Calculated properties

KAlO2 [P63/mmc]; AK13; ε∞ (isotropic average): 2.889; isotropically averaged refractive index n(λ → ∞): 1.700; extraordinary minus ordinary refractive index: 0.021 [experiment: KAlO2 (cubic, Fd-3m): refractive index 1.603 (single crystal, at 589 nm)]
GaIn2Lu2N5 [R-3m, #166]; PBEsol (remark: doubtful); ε∞ (isotropic average): 9.493; isotropically averaged refractive index n(λ → ∞): 3.081
NaAsS2 [Cc]; LDA (remark: doubtful); ε∞ (isotropic average): 7.394; isotropically averaged refractive index n(λ → ∞): 2.719
VCu2AgSe4 [P-42m, #111]; PBEsol (remark: doubtful); ε∞ (isotropic average): 8.225; isotropically averaged refractive index n(λ → ∞): 2.868